crystal  symmetry  system  functional  remark  surface energy [J/m2]
Ge5Te7(20-1)  C2/m  -  r2SCAN+rVV10  perhaps lowered by a distortion  0.2
C15 TaV2  Fd-3m  (210) surface  LDA  -  3.2
Zr6NiAl2  P-62m  (21-30) surface, no spin  r²SCAN  -  1.9
Zr3SiO(132)  Cmcm  -  r2SCAN+rVV10  -  2.1
B32 LiCd(100)  -  -  r²SCAN  -  0.8
La3AuO(210)  Pnma  -  r²SCAN  -  0.9
CeCuAsH  P-3m1  (01-13) surface  r²SCAN  -  1.0
Al2MoO6(211)  P42/mnm  -  r2SCAN+U  -  1.0
ZrSnSe4(013)  Imm2  -  r2SCAN+rVV10  -  0.3
Sc2Ir5GeB2(201)  P4/mbm  -  r²SCAN  -  2.1
AgCu2SbTe4(110)  I-42m  -  r²SCAN  -  0.3
népouite (Ni3Si2O5(OH)4)  P31m  (10-13)-oriented surface  r2SCAN+U+rVV10  -  0.9
In4Te3(011)  Pnnm  -  r2SCAN+rVV10  perhaps lowered by a distortion  0.4
CuIn3Sb2Te2  P-4m2  (114) surface  r²SCAN  -  0.4
HgCdTeSe(001)  I212121  -  r2SCAN+rVV10  -  0.2
Ta3Cr3N(111)  Fd-3m  -  r²SCAN  -  2.6